DFT results

HSE predicts that InGa3As3N in Pm has an E_f of -0.3 eV atom⁻¹.

GGA-PBEsol predicts that VGe2 in I4/mmm has a phonon-limited basal-plane resistivity at 300 K of 11.43 μΩ cm, a phonon-limited resistivity along the c axis at 300 K of 16.46 μΩ cm, an EPC constant λ of 0.221 and a mean free path le of conduction electrons at 300 K of 10.50 nm.

MS-B86bl predicts that PbSi2Ge3 in P3m1 has a V/N of 24 Å3/atom.

LDA gives Mo2Ru3Ni in P3m1 a V/N of 13 Å3/atom.

PBEsol+DMFT gives V6GaSb in Pm-3 a largest persistent d-electron local moment in the paramagnet of 0.362 μ_B, a maximum short-time (τ = 0) d-shell moment of 1.925 μ_B and a ratio of the quasiparticle effective mass to the band mass of 1.372.

GGA-PBEsol gives Ga3B2As5 in Imm2 a frequency of the lowest Γ-point optical mode (negative values denote imaginary frequencies) of 65.52 1/cm.

DD-RSH-CAM gives CaRhO6I in P312 (on the lattice of BaRhO6I) a calculated VBM–CBM gap of 4.3 eV.

r²SCAN predicts that Al5As4Sb in I-4m2 has an elastic-constant Debye temperature TD of 378.5 K.